{"compound": "GeSiTi", "space_group": "C2/c", "system": "(001) slab, 10.9 Å thin film", "method": "GGA-PBE", "electronic density of states near the Fermi level (within about 0.2 eV) [states/eV per atom]": 0.690}
{"compound": "InN3Sc2", "system": "film with its surfaces parallel to the (10-10) planes, thickness ≈ 11 Å, indexed as {211} in the underlying cubic cell, Sb substituted for the outermost N", "method": "GGA-PBE", "electronic density of states near the Fermi level (within about 0.2 eV) [states/eV per atom]": 0.294}
{"compound": "NiSe (nickel selenide)", "system": "film with its surfaces parallel to the (11-20) planes, thickness ≈ 10 Å, Te substituted for the outermost Se", "method": "GGA-PBEsol", "electronic density of states near the Fermi level (within about 0.2 eV) [states/eV per atom]": 0.532}
{"compound": "CoNiSi4", "space_group": "R-3m", "system": "(11-20) slab, 5.7 Å thin film", "method": "GGA-PBEsol", "electronic density of states near the Fermi level (within about 0.2 eV) [states/eV per atom]": 0.581}
{"compound": "FeB-type NiY", "system": "(001) slab, 10.8 Å thin film", "method": "GGA-PBEsol", "remark": "doubtful: the k-mesh, or the interpolation on it, may be too coarse", "electronic density of states near the Fermi level (within about 0.2 eV) [states/eV per atom]": 0.682}
{"compound": "B20 manganese monosilicide", "system": "(001) slab, 4.5 Å thin film", "method": "GGA-PBEsol", "electronic density of states near the Fermi level (within about 0.2 eV) [states/eV per atom]": 0.636, "spin polarization P close to the Fermi level [%]": -22.93, "max. atomic spin moment ms [μ_B]": 2.617}
{"compound": "face-centered cubic palladium", "system": "(001) slab, 5.9 Å thin film", "method": "GGA-PBE", "electronic density of states near the Fermi level (within about 0.2 eV) [states/eV per atom]": 2.258}
{"compound": "As2BaCu2", "system": "film with its surfaces parallel to the (101) planes, ca. 8 Å thick, in the ordered crystal's own setting", "method": "r²SCAN", "electronic density of states near the Fermi level (within about 0.2 eV) [states/eV per atom]": 0.432}
{"compound": "bcc vanadium", "system": "(110) slab, 12.6 Å thin film", "method": "vdW-DF-C09", "electronic density of states near the Fermi level (within about 0.2 eV) [states/eV per atom]": 1.631}
{"compound": "MoC", "system": "(10-10) film, about 8 Å thick, with P for the outermost C", "method": "GGA-PBEsol", "electronic density of states near the Fermi level (within about 0.2 eV) [states/eV per atom]": 0.650}
{"compound": "L11 CuPt", "space_group": "R-3m", "system": "(11-20) slab, 9.5 Å thin film", "method": "GGA-PBEsol", "electronic density of states near the Fermi level (within about 0.2 eV) [states/eV per atom]": 0.587}
{"compound": "Fe2AsI", "space_group": "P-6m2", "system": "(11-20) surface, 3.7 Å film", "method": "GGA-PBEsol", "electronic density of states near the Fermi level (within about 0.2 eV) [states/eV per atom]": 1.153, "spin polarization P close to the Fermi level [%]": -79.01, "max. atomic spin moment ms [μ_B]": 2.369}